Computed values

r2SCAN-D4//PBE0-D3(BJ) gives the gas-phase reaction SnH3Cl → SnH2Cl + H a BDE_298 of 298.3 kJ/mol. ωB97M(2)//PBE0-D3(BJ) gives the gas-phase reaction IrCp(CO)(OH2) → IrCp(CO) + H2O (remark: not checked against measurements; a ground state's spin is unsure) a BDE_298 of 94.8 kJ/mol. ωB97M-V//PBE0-D3(BJ) predicts that the gas-phase reaction GeMe2(OH)2 → GeMe2(OH) + OH (remark: not checked against measurements) has a BDE_298 of 447.5 kJ/mol, a reaction Gibbs energy, ΔrG, at T = 298 K and p = 1 bar of 399 kJ/mol, a reaction Gibbs energy, ΔrG, at T = 500 K and p = 1 bar of 365 kJ/mol and a reaction Gibbs energy, ΔrG, at T = 700 K and p = 1 bar of 332 kJ/mol. ωB97M-V//PBE0-D3(BJ) gives the gas-phase reaction PMe2(OEt) → PMe2 + OEt (remark: not checked against measurements) a BDE_298 of 353.3 kJ/mol, a reaction Gibbs energy, ΔrG, at T = 298 K and p = 1 bar of 297 kJ/mol, a reaction Gibbs energy, ΔrG, at T = 500 K and p = 1 bar of 257 kJ/mol and a reaction Gibbs energy, ΔrG, at T = 700 K and p = 1 bar of 218 kJ/mol. PBE0-D3(BJ) gives the gas-phase reaction Y(MeCp)3 → Y(MeCp)2 + MeCp (remark: not checked against measurements) a BDE_298 of 375.5 kJ/mol and a reaction entropy at a temperature of 298 K and a pressure of 1 bar of 212 J/(mol K). PBE0-D3(BJ) gives the gas-phase reaction Mg(hmds)2 → Mg(hmds) + hmds (hmds: bis(trimethylsilyl)amido) (remark: not checked against measurements) a BDE_298 of 399.3 kJ/mol and a reaction entropy at a temperature of 298 K and a pressure of 1 bar of 180 J/(mol K). ωB97M(2)//PBE0-D3(BJ) predicts that the gas-phase reaction SiMe3(dmae) → SiMe3 + dmae (dmae: 2-dimethylaminoethoxo) (remark: not checked against measurements) has a BDE_298 of 493.2 kJ/mol. r2SCAN-D4//PBE0-D3(BJ) predicts that the gas-phase reaction GeCl3(OAc) → GeCl3 + OAc (remark: not checked against measurements) has a BDE_298 of 323.0 kJ/mol.